- germanium, substitutional mercury dopant, at the measured lattice, charge 0, spin 1, about C3v symmetry, nucleus: Ge with 3 Ge at 2.42 to 2.44 Å and 1 Hg at 2.57 Å, 2.57 Å from the atom with the most spin, mean of 3 alike: DFT-HSE06 (remark: the ground state is unsure; probably depends on the cell's size; sensitive to the k-mesh; the isotropic part lacks core polarization) principal ⁷³Ge hyperfine value (smallest in size) -6.38 MHz, principal ⁷³Ge hyperfine value (middle in size) -6.87 MHz, principal ⁷³Ge hyperfine value (largest in size) -22.3 MHz